DFT results

formula, symmetry, system, theory, remark, result
monoclinic Pb7 Se4 Sn1 Te4, "Pm, #6", -, r2SCAN+rVV10, -, calculated density 7.941 g/cm3; mean nearest-neighbour distance 3.083 Å; a 8.915 Å; b-axis length 4.453 Å; unit-cell parameter c 13.37 Å; cell angle beta (conventional cell) 109.3 °
monoclinic Mo1 Pt1 S6 V1, "Cm, #8", -, r2SCAN+rVV10, -, calculated density 5.541 g/cm3; mean nearest-neighbour distance 2.355 Å; a 12.36 Å; b-axis length 3.323 Å; unit-cell parameter c 8.055 Å; cell angle beta (conventional cell) 104.5 °
VPtSe2Te2, P-3m1, -, r2SCAN+rVV10, -, calculated density 7.808 g/cm3; mean nearest-neighbour distance 2.615 Å; a 3.734 Å; unit-cell parameter c 11.61 Å; ⟨d⟩ from the V site to its 6 NNs 2.713 Å
monoclinic Ba2 Se3 Si1 Te1, "P21/m, #11", -, HSE06, -, calculated density 4.888 g/cm3; mean nearest-neighbour distance 2.593 Å; a 7.145 Å; b-axis length 7.143 Å; unit-cell parameter c 9.329 Å; cell angle beta (conventional cell) 107.8 °
tetragonal Ag4 Cu5, "I4/m, #87", -, r2SCAN, -, calculated density 9.657 g/cm3; mean nearest-neighbour distance 2.571 Å; a 9.354 Å; unit-cell parameter c 2.944 Å; first-shell ⟨d⟩ at the Cu site 2.706 Å
orthorhombic Co1 Mn1 Pd1 V1, "Pmmm, #47", -, PBEsol, doubtful, calculated density 9.292 g/cm3; mean nearest-neighbour distance 2.566 Å; a 3.583 Å; b-axis length 3.675 Å; unit-cell parameter c 3.681 Å; ⟨d⟩ from the Pd site to its 12 NNs 2.579 Å
Rb3K2HgSb2, R-3m, -, r2SCAN, -, calculated density 3.833 g/cm3; mean nearest-neighbour distance 3.399 Å; a 6.134 Å; unit-cell parameter c 31.06 Å; ⟨d⟩ from the Hg site to its 2 NNs 2.864 Å
trigonal Cd2 Ni1 O3, "P-3m1, #164", -, PBEsol, -, calculated density 7.956 g/cm3; mean nearest-neighbour distance 2.224 Å; a 3.196 Å; unit-cell parameter c 7.822 Å; ⟨d⟩ from the Cd site to its 6 NNs 2.336 Å
tetragonal Co6 Mo1 Ti1, "P4/mmm, #123", "P4/mmm ordered phase, 33% dissimilar pairs", r2SCAN, -, calculated density 9.256 g/cm3; mean nearest-neighbour distance 2.497 Å
tetragonal In3 Os1, "P42/mnm, #136", -, r2SCAN, -, calculated density 9.761 g/cm3; mean nearest-neighbour distance 2.674 Å; a 7.033 Å; unit-cell parameter c 7.356 Å; ⟨d⟩ from the Os site to its 9 NNs 2.779 Å
rhombohedral O3 Ru1 Ti1, "R3c, #161", -, r2SCAN, -, calculated density 6.367 g/cm3; mean nearest-neighbour distance 1.962 Å; a 4.880 Å; unit-cell parameter c 14.94 Å; ⟨d⟩ from the Ru site to its 6 NNs 2.068 Å
D019 WCo3, -, spins antiparallel between neighbouring (0001) planes, PBEsol, -, calculated density 13.47 g/cm3; mean nearest-neighbour distance 2.459 Å
tetragonal Mo1 Ru4 V5, "P4/mmm, #123", -, r2SCAN, -, calculated density 9.276 g/cm3; mean nearest-neighbour distance 2.583 Å; a 3.001 Å; unit-cell parameter c 15.01 Å; ⟨d⟩ from the Mo site to its 8 NNs 2.591 Å
orthorhombic Ga1 Mg1 Zn2, "Pmma, #51", -, PBEsol, -, calculated density 5.739 g/cm3; mean nearest-neighbour distance 2.728 Å; a 4.029 Å; b-axis length 4.018 Å; unit-cell parameter c 8.036 Å; ⟨d⟩ from the Mg site to its 12 NNs 2.913 Å
monoclinic Hg4 Se1 Sn1 Te4, "Cm, #8", -, HSE06, -, calculated density 7.087 g/cm3; mean nearest-neighbour distance 2.792 Å; a 23.53 Å; b-axis length 4.557 Å; unit-cell parameter c 6.712 Å; cell angle beta (conventional cell) 100.5 °
triclinic Hf1 O2 Ti1 Zr2, "P1, #1", -, r2SCAN, -, calculated density 8.174 g/cm3; mean nearest-neighbour distance 2.237 Å; a 6.012 Å; b-axis length 6.013 Å; unit-cell parameter c 6.367 Å
rhombohedral C7 Si4 Zr3, "R3m, #160", -, r2SCAN, -, calculated density 4.335 g/cm3; mean nearest-neighbour distance 1.968 Å; a 3.271 Å; unit-cell parameter c 58.31 Å; ⟨d⟩ from the Zr site to its 4 NNs 2.142 Å
tetragonal Ag1 Au1 Ga2 Sm1, "P4/nmm, #129", -, PBEsol, -, calculated density 9.792 g/cm3; mean nearest-neighbour distance 2.700 Å; a 4.361 Å; unit-cell parameter c 10.61 Å; ⟨d⟩ from the Sm site to its 16 NNs 3.380 Å
CdHg3S3Se, Amm2, -, r2SCAN, -, calculated density 6.878 g/cm3; mean nearest-neighbour distance 2.573 Å; a 4.237 Å; b-axis length 8.464 Å; unit-cell parameter c 11.97 Å; ⟨d⟩ from the Hg site to its 4 NNs 2.595 Å
monoclinic Ag3 Cd2 O6 P1, "C2/m, #12", -, r2SCAN, -, calculated density 6.999 g/cm3; mean nearest-neighbour distance 1.917 Å; a 5.508 Å; b-axis length 9.583 Å; unit-cell parameter c 6.399 Å; cell angle beta (conventional cell) 108.4 °
hexagonal As2 Ca3 Hg3 Sb1, "P-62m, #189", -, r2SCAN, -, calculated density 7.141 g/cm3; mean nearest-neighbour distance 3.025 Å; a 7.879 Å; unit-cell parameter c 4.298 Å; ⟨d⟩ from the Hg site to its 12 NNs 3.341 Å
trigonal Al1 Ga1 N2, "P3m1, #156", -, r2SCAN, -, calculated density 4.744 g/cm3; mean nearest-neighbour distance 1.909 Å; a 3.146 Å; unit-cell parameter c 10.19 Å; ⟨d⟩ from the Al site to its 4 NNs 1.903 Å
cubic Al1 Cu1 Pd2, "Fm-3m, #225", -, r2SCAN, -, calculated density 9.260 g/cm3; mean nearest-neighbour distance 2.605 Å; a 6.015 Å; ⟨d⟩ from the Al site to its 8 NNs 2.605 Å
cubic Al1 F6 W1, "Fm-3m, #225", -, r2SCAN, -, calculated density 4.732 g/cm3; mean nearest-neighbour distance 1.827 Å; a 7.697 Å; ⟨d⟩ from the W site to its 6 NNs 2.054 Å